When coplanar Cl_Se–V_Se defect pair in 2D 2H-WSe2 (free-standing monolayer) is calculated with hybrid DFT (HSE06) (remark: a lower bound, as the guest's own compounds aren't counted; not checked against measurements), the formation energy of the neutral defect under W-rich conditions, with μ_Cl referenced to Cl2 gas is 1.90 eV and the formation energy of the neutral defect under Se-rich conditions, with μ_Cl referenced to Cl2 gas is 3.84 eV.
When Mo-substitutional Nb in freestanding ML 2H-MoS2 is calculated with hybrid DFT (HSE06) (remark: not checked against measurements), the formation energy in the neutral charge state with bulk bcc Nb and bcc Mo as references is -0.33 eV.
We ran hybrid DFT (HSE06) on N on S's site beside N on S's site in the same plane in free-standing monolayer 2H-WS2 (remark: not checked against measurements) and found that its ΔHf of the neutral defect from N2 gas and α-S is 3.91 eV.